Calculations on Mn2FePtNi4 (Pmm2, No. 25) (-1.5% (010) biaxial strain) with PBEsol yield a longest Fe bond length in the first coordination shell of 2.581 Å and an ε_⊥ (normal to the (010) plane) of 1.750 %. With PBEsol, we obtain for FeGeSi (Cmmm, No. 65) (-2% (001) biaxial strain) a longest Fe bond length in the first coordination shell of 2.524 Å and an ε_⊥ (normal to the (001) plane) of 1.174 %. With PBEsol, we obtain for FeSb (Cmcm, No. 63) (+1% (001) biaxial strain) a longest Fe bond length in the first coordination shell of 2.614 Å and an ε_⊥ (normal to the (001) plane) of -0.693 %. Calculations on MnFeCo2 (P2/m, No. 10) (+2.4% (010) biaxial strain) with PBEsol yield a longest Fe bond length in the first coordination shell of 2.489 Å and an ε_⊥ (normal to the (010) plane) of -1.766 %.